Computed values

B2GP-PLYP-D3(BJ)//ωB97X-D3(BJ) predicts that electron-impact dissociative attachment of RuH3 gas forming RuH2 and H⁻ (remark: not checked against measurements) has an Eth (thermochemical, 0 K) of 1.95 eV. optB88-vdW//rev-vdW-DF2 gives CH3CH2CH2 on Ru(0001) (remark: the same calculation in rev-vdW-DF2 missed its lab check) a reaction energy of formation from gaseous CH4 and gaseous H2 of 1.39 eV. LAK on r²SCAN geometries predicts that a Ga atom (bonded to 4 O; 3.54 Å from the defect) at an O vacancy (charge +2; the missing O was bonded to 3 In and 1 Ga; nearest metals Ga at 2.1 Å, In at 2.4 Å, In at 2.6 Å, Ga at 3.2 Å and In at 3.3 Å) in amorphous In-Ga mixed oxide with a molar In-to-Ga ratio of 2:1 (remark: such values missed their lab check; a learned potential made the glass) has a gallium-71 quadrupolar coupling C_Q of 22.1 MHz. r²SCAN + T-matrix and Boltzmann transport gives Ta on Si's site in β-Si3N4 [P63/m] (charge +1, no free-carrier scattering, 1e20 defects/cm³, averaged over directions) (remark: this method missed its lab check on dopants that give free carriers; the defect's scattering is probably a little low; this method makes the pure crystal's conductivity far too high; a defect's relative effect may be much too large) a relative decrease in lattice thermal conductivity κL at 300 K of 71 %. r²SCAN molecular dynamics predicts that one impact of a neutral 50 eV Ar atom on (100)-oriented Si slab with a 2×1 reconstruction and every dimer atom singly terminated by Cl (incident at 75° from the normal, on a line that passes 0.97 Å from Cl 1.9 Å above the top and 0.70 Å from Cl 1.9 Å above the top, slab at 0 K, depths below the host's highest atom, negative above it) (remark: one trajectory, not a mean) has an instantaneous slab kinetic energy (t = 0.8 fs) of 0.00 eV, an instantaneous slab kinetic energy (t = 5 fs) of 0.00 eV, an instantaneous slab kinetic energy (t = 9.2 fs) of 0.00 eV, an instantaneous slab kinetic energy (t = 13.4 fs) of 0.00 eV, an instantaneous slab kinetic energy (t = 17.6 fs) of 0.00 eV and an instantaneous slab kinetic energy (t = 21.7 fs) of 0.00 eV. PBEsol (partly with r²SCAN force constants) + T-matrix and Boltzmann transport gives a substitutional Na impurity at the C site in zinc blende carborundum (charge +3, Na relaxed off the site, no free-carrier scattering, 1e20 defects/cm³) (remark: the same calculation in r2SCAN missed its lab check on dopants that give free carriers; the defect's scattering is probably a little low; from a small supercell, whose images affect the defect strongly; rough, as a distortion around the defect is nearly unstable) a relative decrease in lattice thermal conductivity κL at 300 K of 70 % and a Δ(1/κ) at 300 K of 4.7 m K/kW. transition-state theory on optB88-vdW//r²SCAN+rVV10 predicts that the reaction OH* + MeSO3H → O3SMe* + H2O (MeSO3H = methanesulfonic acid) on model SiOCH: methylated a-SiO2, 2.8 Si-CH3 nm⁻², 1.4 OH nm⁻² (1.45 nm² cell, gas at 10 Pa) (remark: not checked against measurements; one patch of a glass that a learned potential made; the slab may have a lower form) has an Arrhenius activation energy for desorption of the gaseous product at 250 °C of 0.33 eV and a log10 k in s⁻¹ for the product desorption step at 250 °C of 11.1. r²SCAN-D4//ωB97X-D3(BJ) predicts that the gas-phase dissociative ionization e⁻ + ReO(NMe2) → Re(NMe2)⁺ + O + 2 e⁻ (remark: not checked against measurements; a ground state's spin is unsure) has an Eth (thermochemical, 0 K) of 13.83 eV. LDA gives wurtzite Zn0.67Mg0.33O with Y on 8.33% of the cation sites and compensating vacancies on 4.17% of the cation sites (stress-free, one quasi-random Zn26Mg16Y4O48 cell, uniform polarization reversal through the layered hexagonal structure) (remark: includes an atom's hop to another site) a switched charge density along c divided by two (Ps) of 80.4 μC/cm2. r2SCAN gives a Zn-site vacancy in InGaZnO4 (indium gallium zinc oxide) [P2/m] (with its cations ordered, net spin 1 μB at charge +1 and 0 μB at charge 0) (remark: one charge is never the lowest (negative U); from an extrapolated curve; such values missed their lab check) a relaxation energy in charge state +1, from the equilibrium geometry of charge state 0 of 0.70 eV and a Huang–Rhys factor S for relaxation in charge state +1 from the geometry of charge state 0 of 23. r²SCAN-D4//ωB97X-D3(BJ) gives the gas-phase ion-pair formation e⁻ + GeH2(CF3) → GeH2⁺ (as loosely held pieces) + CF3⁻ + e⁻ (remark: not checked against measurements) an Eth (thermochemical, 0 K) of 9.52 eV. r²SCAN+rVV10 gives MoF6 on the unhydroxylated, clean rutile TiO2(110) slab (coverage 0.87 per nm², intact) (remark: the gap nearly closes, so it's sensitive to the cell and method; at best metastable, as a reacted form is lower in r2SCAN+rVV10) a shortest bond length between an F atom of the adsorbate and an Ti atom of the surface of 2.36 Å and a largest Δr(Mo–F) upon adsorption of 0.042 Å. rev-vdW-DF2 gives Al(CH3CH(CH2)CH3)Br adsorbed on Al-terminated Al3Ta(110) a q_ads (Bader) of -0.33 e, a work function change upon adsorption at one adsorbate per 1.4 nm² of -0.02 eV and a top harmonic vibrational frequency of the adsorbed species of 3001 cm^-1. DD-RSH-CAM predicts that a Ta interstitial in CaF2 (calcium difluoride) [Fm-3m] (remark: a lower state may be missing; this method missed its lab check on levels) has an emission FWHM at 300 K for hole capture in charge state +3 of 0.91 eV. LDA predicts that a Ga2Se3 monolayer (α-In2Se3 prototype) (at +1% biaxial strain, in a form with sixfold metals and the middle anion moved along a lattice vector, on the polar form's lattice) (remark: not checked against measurements) has a total energy referenced to the polar state of 79.14 meV per 5-atom cell. transition-state theory on rev-vdW-DF2//r²SCAN+rVV10 predicts that the reaction [C5H13O2Si]* + Ru(tmm)(CO)3 → [C5H13O2Si]Ru(tmm)(CO)2* + CO (Ru(tmm)(CO)3 = tricarbonyl(trimethylenemethane)ruthenium) at a full inhibitor layer of trimethoxy(propyl)silane (bound by Si(nPr)(OMe)3 + H* → SiC5H13O2* + CH4O; 2.3 per nm²), less one molecule per cell, on hydroxylated m-ZrO2(-111) with 4.5 × 10¹⁴ bridging OH/cm² (1.33 nm² cell, gas at 10 Pa) (remark: not checked against measurements; from a constrained structure, not a true saddle; the final products' energy is unknown; with estimated vibrations) has a log10(r_net / s⁻¹) per site at 150 °C, competing reactions neglected of -33.6, a log10(r_net / s⁻¹) per site at 250 °C, competing reactions neglected of -27.2 and a log10(r_net / s⁻¹) per site at 350 °C, competing reactions neglected of -22.8. r²SCAN + T-matrix and Boltzmann transport predicts that a substitutional C impurity at the Sb site in zinc blende gallium(III) antimonide [F-43m] (charge -1, no free-carrier scattering, 1e20 defects/cm³) (remark: this method missed its lab check on dopants that give free carriers; the defect's scattering is probably a little low) has a κph at 300 K for a 20 nm phonon-boundary scattering length of 3.29 W m-1 K-1, a κph at 300 K for a 100 nm phonon-boundary scattering length of 6.62 W m-1 K-1 and a κph at 300 K for a 1000 nm phonon-boundary scattering length of 13.5 W m-1 K-1. PBEsol predicts that polar Pca2₁ ZrO2 with cation-site Y and anion-site F fractions of 6.25% and 3.12% respectively (stress-free, one quasi-random Zr30Y2O62F2 cell) (remark: not checked against measurements) has a mean electronic dielectric constant of 5.37. r²SCAN+rVV10//rev-vdW-DF2 predicts that the elementary step TiHNCl* → TiHN* + Cl* at the N/Ti-terminated (100) surface of TiN (remark: this method puts whole depositions too far uphill) has a ΔE of reaction with adsorbates at infinite separation of 1.32 eV. r2SCAN gives ScRu2 [P63/mmc] (remark: not checked against measurements) a specific Sharvin conductance, (0001) plane of 0.927 ×10¹⁵ S/m², a specific Sharvin conductance, (10-10) plane of 0.581 ×10¹⁵ S/m², a specific Sharvin conductance, (11-20) plane of 0.602 ×10¹⁵ S/m², a specific Sharvin conductance, (10-11) plane of 0.709 ×10¹⁵ S/m² and an orientation-averaged ballistic conductance per unit area of 0.742 ×10¹⁵ S/m². ωB97M-V/SMD//B3LYP-D4 gives the aqueous reaction H2O + H16Si10 (SMILES [SiH2]1[SiH]2[SiH2][SiH]3[SiH2][SiH]1[SiH2][SiH]([SiH2]2)[SiH2]3) → H16OSi10 (SMILES O[SiH]1[SiH]2[SiH2][SiH]3[SiH2][SiH]([SiH2]2)[SiH2][SiH]1[SiH2]3) + H2 (undissociated molecules at 1 mol/L in pure water, no explicit solvent) (remark: checked against only a few measurements) a Gibbs free energy change for the reaction at 25 °C of -44.1 kJ/mol and an electronic energy change of the reaction of -32.3 kJ/mol. rev-vdW-DF2 predicts that the reaction Si(CH3)2(OC(CH3)(CHC(CH3)(O)))* → Si(CH3)(OC(CH3)(CHC(CH3)(O)))* + CH3* on Ni(111) has a TS Si···C distance (bond cleavage) of 2.26 Å, an imaginary frequency of the transition state (magnitude, rigid slab) of 160 cm^-1, a net Bader charge of the adsorbate at the transition state of -0.32 e and a zero-point energy correction to the forward activation energy of -0.04 eV. rev-vdW-DF2 predicts that the reaction CH3CH2CH2CH2* → CH3CH2CH2CH* + H* on Ir(211) (remark: this method missed its lab check) has a reaction barrier measured from the adsorbed reactant of 0.07 eV. transition-state theory on rev-vdW-DF2//r²SCAN+rVV10 gives bis(cyclopentadienyl)dihydridomolybdenum adsorbed on a full inhibitor layer of acetylacetone (enol) (bound by Hacac + OH* → C5H7O2* + H2O; 3.6 per nm²) on a-Al2O3 with a surface OH coverage of 7.2 per nm² (1.11 nm² cell) (remark: not checked against measurements; one patch of a glass that a learned potential made; the slab has a lower form; with estimated vibrations) an Arrhenius activation energy for molecular desorption (250 °C) of 0.45 eV, a base-10 logarithm of the rate constant for desorption of the intact molecule in s⁻¹ at 150 °C of 11.6 and a base-10 logarithm of the rate constant for desorption of the intact molecule in s⁻¹ at 250 °C of 12.7.